Simulation summary

Within transition-state theory on rev-vdW-DF2//r2SCAN+rVV10, Co(CO)3(NO) adsorbed on a full inhibitor layer of butanethiol (bound by BuSH → C4H9S* + ½ H2; 5.6 per nm²) on TiN (100), bare (1.78 nm² cell, gas at 10 Pa) (remark: not checked against measurements; its electronic state is in doubt; the reference layer relaxed to a lower form; with estimated vibrations) is found to have a common logarithm of the fraction of sites occupied by the intact molecule at equilibrium at 250 °C, disregarding reactions of -11.4.
HfCl4 adsorbed on a full inhibitor layer of (dimethylamino)trimethylsilane (bound by SiMe3(NMe2) → SiC3H9* + C2H6N*; 0.7 per nm²) on dried a-SiO2 with strained, exposed Si sites and 1.4 free OH/nm² (1.45 nm² cell, gas at 10 Pa) was studied in transition-state theory on r2SCAN+rVV10 (remark: not checked against measurements; one patch of a glass that a learned potential made; the slab has a lower form; with estimated vibrations), where its common logarithm of the fraction of sites occupied by the intact molecule at equilibrium at 250 °C, disregarding reactions equals -5.3.
Within transition-state theory on ωB97M-V//r2SCAN+rVV10, H2 adsorbed on β-Si3N4(0001) with 6.0 OH and 6.0 NH per nm², carrying the product of Ru(chd)(CO)3 → Ru(chd)(CO)2* + CO (1.50 nm² cell, gas at 10 Pa) (remark: not checked against measurements; the reference surface relaxed to a lower form; the slab has a lower form) is found to have a common logarithm of the fraction of sites occupied by the intact molecule at equilibrium at 250 °C, disregarding reactions of -7.7.
Tetrakis(dimethylamido)hafnium adsorbed on clean ruthenium (10-10) surface (0.92 nm² cell, gas at 10 Pa) was studied in transition-state theory on rev-vdW-DF2//r2SCAN+rVV10 (remark: this method missed its lab check on desorption; crowded by its periodic images; its electronic state is in doubt; r2SCAN+rVV10's magnetism here may be an artefact), where its common logarithm of the fraction of sites occupied by the intact molecule at equilibrium at 250 °C, disregarding reactions equals 0.0.
Within transition-state theory on rev-vdW-DF2//r2SCAN+rVV10, MoCl5 adsorbed on a full inhibitor layer of acetylacetone (enol) (bound by Hacac + OH* → C5H7O2* + H2O; 2.5 per nm²), less one molecule per cell, on disordered RuO2 adlayer on Ru(0001) with surface OH coverage of 3.8 per nm² (model of native RuOx on Ru) (1.57 nm² cell, gas at 10 Pa) (remark: not checked against measurements; its electronic state is in doubt; one patch of a glass that a learned potential made; with estimated vibrations) is found to have a common logarithm of the fraction of sites occupied by the intact molecule at equilibrium at 400 °C, disregarding reactions of -0.2.
Tetrakis(dimethylamido)hafnium adsorbed on a full inhibitor layer of pinacolborane (bound by HBpin + H* → BC6H12O2* + H2; 3.3 per nm²), less one molecule per cell, on amorphous HfO2 surface with an OH density of 6.7 nm⁻² (1.19 nm² cell, gas at 10 Pa) was studied in transition-state theory on optB88-vdW//r2SCAN+rVV10 (remark: not checked against measurements; one patch of a glass that a learned potential made; with estimated vibrations), where its common logarithm of the fraction of sites occupied by the intact molecule at equilibrium at 250 °C, disregarding reactions equals -3.6.
Within transition-state theory on optB88-vdW//r2SCAN+rVV10, Mo(CO)6 adsorbed on a full inhibitor layer of trimethoxy(phenyl)silane (bound by SiPh(OMe)3 + H* → SiC8H11O2* + CH4O; 1.8 per nm²), less one molecule per cell, on amorphous Al2O3 surface with an OH density of 7.2 nm⁻² (1.11 nm² cell, gas at 10 Pa) (remark: not checked against measurements; one patch of a glass that a learned potential made; the slab has a lower form; with estimated vibrations) is found to have a common logarithm of the fraction of sites occupied by the intact molecule at equilibrium at 250 °C, disregarding reactions of -4.1.
Within transition-state theory on optB88-vdW//r2SCAN+rVV10, tetrakis(dimethylamido)hafnium adsorbed on a full inhibitor layer of aniline (bound by aniline → C6H6N* + ½ H2; 3.5 per nm²), less one molecule per cell, on W(110), with half a layer of O in threefold hollows (2×1) (1.70 nm² cell, gas at 10 Pa) (remark: not checked against measurements; with estimated vibrations) is found to have a common logarithm of the fraction of sites occupied by the intact molecule at equilibrium at 250 °C, disregarding reactions of -3.4.
Within transition-state theory on r2SCAN+rVV10, TiBr4 adsorbed on a full inhibitor layer of butanethiol (bound by BuSH → C4H9S* + ½ H2; 6.1 per nm²) on clean copper (111) surface (1.48 nm² cell, gas at 10 Pa) (remark: not checked against measurements; with estimated vibrations) is found to have a common logarithm of the fraction of sites occupied by the intact molecule at equilibrium at 400 °C, disregarding reactions of -9.6.
Within transition-state theory on rev-vdW-DF2//r2SCAN+rVV10, H2 adsorbed on wurtzite CoO(0001) with 5.7 bridging OH per nm² (a model of cobalt's native oxide), carrying the product of MoOF4 → MoOF3* + F* (1.40 nm² cell, gas at 10 Pa) (remark: not checked against measurements; the precursor's own reaction is doubtful; this method nearly closes the oxide's gap) is found to have a common logarithm of the fraction of sites occupied by the intact molecule at equilibrium at 250 °C, disregarding reactions of -7.7.
Methoxo(methyl)bis(methylcyclopentadienyl)hafnium adsorbed on clean C54-TiSi2(001) surface (1.57 nm² cell, gas at 10 Pa) was studied in transition-state theory on optB88-vdW//r2SCAN+rVV10 (remark: not checked against measurements; a lower, reacted state exists; the slab has a lower form), where its common logarithm of the fraction of sites occupied by the intact molecule at equilibrium at 250 °C, disregarding reactions equals -0.9.
Within transition-state theory on r2SCAN+rVV10, tris(tert-butoxy)(hydroxy)silane adsorbed on a full inhibitor layer of aniline (bound by aniline → C6H6N* + ½ H2; 2.6 per nm²) on clean molybdenum (110) surface (1.54 nm² cell, gas at 10 Pa) (remark: not checked against measurements; with estimated vibrations) is found to have a common logarithm of the fraction of sites occupied by the intact molecule at equilibrium at 250 °C, disregarding reactions of -6.9.